Compound  System  Functional  Remark  Vertical ionization energy [eV]  Adiabatic IE [eV]  Adiabatic electron affinity (AEA) [eV]  Vertical detachment energy of the anion [eV]
gaseous RhH(PF3)4  name: hydridotetrakis(trifluorophosphine)rhodium  PBE0-D3(BJ)//ωB97X-D3(BJ)  not checked against measurements  9.38  8.20  1.08  2.61